Computed values

Crystal  Symmetry  Case  Functional  Remark  Result
ZnMgSe$_{2}$  Cm, No. 8  -  HSE06@PBE  -  calculated bandgap 2.56 eV
ReMoO6  P4mm  Ta substituting for Mo, 1 in 4  DFT (PBEsol)  -  average DOS within approximately ±0.4 eV of the Fermi level 0.163 states/eV per atom
IrMn$_{3}$ (0001)  P6$_{3}$/mmc, No. 194  6.1 Å film  DFT (PBE)  doubtful  average DOS within approximately ±0.2 eV of the Fermi level 1.725 states/eV per atom
TiZrO$_{4}$ (100)  Pmn2$_{1}$, No. 31  7.8 Å film  HSE06 hybrid DFT  -  electron affinity (EA) 2.89 eV
ZnMg$_{2}$O$_{3}$  P-3m1, No. 164  neutral zinc on the magnesium site (Zn$_{\mathrm{Mg}}$), 24-atom cell, from the pure elements  SevenNet-0 (machine-learned potential)  -  formation energy E$_{f}$ 2.78 eV
SrCa$_{3}$ (111)  Pm-3m, No. 221  9.7 Å film  DFT (PBEsol)  -  electron work function 2.86 eV
Ge4Se3S  -  sheet  LDA+SOC  -  VBM depth below vacuum 4.84 eV
AlAgAu (11-20)  R3m, No. 160  5.9 Å film  DFT-LDA  -  calculated bandgap 0.00 eV